DFT results

PBE gives Hf4CN3 (Pmmm) (+2.4% uniaxial strain along [001]) a density of states within about 0.2 eV of the Fermi energy of 0.288 states/eV per atom and an applied uniaxial stress (σ > 0 for tension) of 8.917 GPa. PBE gives cubic MnMo (#221) a density of states within about 0.2 eV of the Fermi energy of 1.511 states/eV per atom and a mean Fermi velocity ⟨vF⟩ of 3.327 10⁵ m/s. LDA gives hexagonal Ta₂NbN₃ (#174) (remark: doubtful) a density of states within about 0.2 eV of the Fermi energy of 0.104 states/eV per atom. PBE gives cubic PdAl₂ (#225) a density of states within about 0.2 eV of the Fermi energy of 0.390 states/eV per atom, a mean Fermi velocity ⟨vF⟩ of 10.57 10⁵ m/s, a G_VRH of 33.19 GPa, a VRH Young's modulus of 90.47 GPa, a second-order elastic constant C11 of 146.6 GPa and a second-order elastic constant C12 of 91.50 GPa. rVV10 predicts that monoclinic PdPt₃Ge₄ (#6) (biaxially strained by +2.25% in the (010) plane) has a density of states within about 0.2 eV of the Fermi energy of 0.279 states/eV per atom. PBEsol predicts that orthorhombic ordered Zr₀.₅Ti₀.₅Si (#25) has a density of states within about 0.2 eV of the Fermi energy of 0.533 states/eV per atom and a mean Fermi velocity ⟨vF⟩ of 4.239 10⁵ m/s. PBE gives Heusler Ni2MnSn (Fm-3m) a density of states within about 0.2 eV of the Fermi energy of 0.655 states/eV per atom, a mean Fermi velocity ⟨vF⟩ of 4.441 10⁵ m/s, a spin polarisation near the Fermi level of -27.79 % and a maximum site-projected spin moment of 3.468 μ_B. PBE predicts that FeNiP (Pm) (-1% biaxial strain in the (010) plane) (remark: doubtful) has a density of states within about 0.2 eV of the Fermi energy of 0.399 states/eV per atom and a spin polarisation near the Fermi level of -51.83 %. LDA predicts that monoclinic HfPtSe₄ (#12) (remark: doubtful) has a density of states within about 0.2 eV of the Fermi energy of 0.172 states/eV per atom. rev-vdW-DF2 gives HfMoSe3Te (P3m1) (+2.25% shear strain between [11-20] and [0001]) a density of states within about 0.2 eV of the Fermi energy of 0.376 states/eV per atom, an E_strained − E_unstrained of 0.336 meV/atom and a tangential stress of 0.222 GPa. LDA (VWN) predicts that tetragonal Cd₇Sn (#123) has a density of states within about 0.2 eV of the Fermi energy of 0.381 states/eV per atom. vdW-DF-cx gives hexagonal tantalum ditelluride (#194) a density of states within about 0.2 eV of the Fermi energy of 0.766 states/eV per atom. r2SCAN+D4 predicts that trigonal Ag₂Al₃ (#164) has a density of states within about 0.2 eV of the Fermi energy of 0.275 states/eV per atom. r2SCAN gives tetragonal La₂Ag₄TlCd (#123) (shear strain of +1.8% between the [001] and [110] directions) a density of states within about 0.2 eV of the Fermi energy of 0.650 states/eV per atom, an E_strained − E_unstrained of 0.366 meV/atom and a tangential stress of 0.242 GPa. LDA gives a free-standing 2D crystal of Ti₂Sn₂WSe₁₀ a density of states within about 0.2 eV of the Fermi energy of 0.417 states/eV per atom. LDA gives BaAl4 (I4/mmm) (+4.5% biaxial strain in the (001) plane, other dimensions held) a density of states within about 0.2 eV of the Fermi energy of 0.327 states/eV per atom, an E_strained − E_unstrained of 31.46 meV/atom and an average in-plane stress (tensile positive) of 4.472 GPa. rev-vdW-DF2 predicts that cubic K₂PbClF₆ (#225) (under 0.5 GPa) has a density of states within about 0.2 eV of the Fermi energy of 0.882 states/eV per atom. r2SCAN gives orthorhombic Ti₃TaIrCu₅ (#38) (under 8 GPa) a density of states within about 0.2 eV of the Fermi energy of 0.458 states/eV per atom. PBE gives trigonal Mo₂RhPt (#156) a density of states within about 0.2 eV of the Fermi energy of 1.077 states/eV per atom. PBEsol predicts that orthorhombic Ni₃Pd₃Sn₂ (#25) has a density of states within about 0.2 eV of the Fermi energy of 0.546 states/eV per atom. LAK gives cubic tungsten disilicide (#225) a density of states within about 0.2 eV of the Fermi energy of 0.688 states/eV per atom. PBE predicts that orthorhombic Au₂Cu₂In₃Sn (#25) (+1% biaxial (001) strain at constant perpendicular cell length) has a density of states within about 0.2 eV of the Fermi energy of 0.342 states/eV per atom, an E_strained − E_unstrained of 1.731 meV/atom and an average in-plane stress (tensile positive) of 1.345 GPa. GFN1-xTB (tight binding) predicts that hexagonal TiMoSe₄ (#187) (remark: doubtful: it relaxed to a cell whose proportions differ from the given one's by over 8%) has a density of states within about 0.2 eV of the Fermi energy of 0.321 states/eV per atom. PBEsol predicts that monoclinic AgGaSeTe (#8) (uniaxial [001] strain of -2.4%) has a density of states within about 0.2 eV of the Fermi energy of 0.429 states/eV per atom, a mean Fermi velocity ⟨vF⟩ of 6.826 10⁵ m/s, an E_strained − E_unstrained of 1.715 meV/atom and an applied uniaxial stress (σ > 0 for tension) of -0.829 GPa.